DFT results

transition-state theory on r²SCAN+rVV10 predicts that the reaction OH* + aniline → NHPh* + H2O on (101) face of α-cristobalite (SiO2) bearing 4.9 single silanol groups per square nanometer (1.63 nm² cell, gas at 10 Pa) (remark: this method missed its lab check on sticking probabilities) has a log10(r_net / s⁻¹) per site at 150 °C, competing reactions neglected of -11.9, a log10(r_net / s⁻¹) per site at 250 °C, competing reactions neglected of -9.9, a log10(r_net / s⁻¹) per site at 350 °C, competing reactions neglected of -8.5 and a log10(r_net / s⁻¹) per site at 450 °C, competing reactions neglected of -7.5. r2SCAN gives an O atom (bonded to 3 In and 1 Ga; 3.56 Å from the defect) at an O vacancy holding one H (charge +1; as H on metal; the missing O was bonded to 2 In and 1 Ga; nearest metals Ga at 1.9 Å, In at 2.3 Å, In at 2.6 Å, Zn at 2.8 Å and In at 3.1 Å) in melt-quenched amorphous InGaZnO4 (quench rate 270 K/ps) (remark: such values missed their lab check; a learned potential made the glass; the sign means little, as η is near 1) a ¹⁷O NMR quadrupolar coupling parameter C_Q of -1.29 MHz and an EFG asymmetry parameter η of 0.95.